{"formula": "glassy TiSi2O6", "case": "one Ne atom, at one cell's bottleneck, in a ring of 3 Ti, 4 Si and 7 O atoms, centred 2.04 Å from the nearest atom of the undisturbed glass, closest contact Ne to O 2.32 Å", "xc": "r2SCAN+rVV10", "remark": "not checked against measurements; a learned potential made the glass", "barrier to permeation (highest point of the easiest path through the glass, relative to the free gas) [eV]": 0.36, "barrier to diffusion (highest point of the easiest path through the glass, relative to the lowest site) [eV]": 0.52, "zero-point correction to the barrier to permeation [eV]": 0.03}
{"formula": "glassy GeS2", "case": "one CO2 molecule, diffusion bottleneck in a single cell, its center 2.67 Å from the closest atom of the guest-free glass, closest contact d(C–S) = 2.88 Å", "xc": "rev-vdW-DF2 on r2SCAN+rVV10 geometries", "remark": "not checked against measurements; a learned potential made the glass", "barrier to permeation (highest point of the easiest path through the glass, relative to the free gas) [eV]": 0.38, "barrier to diffusion (highest point of the easiest path through the glass, relative to the lowest site) [eV]": 0.58}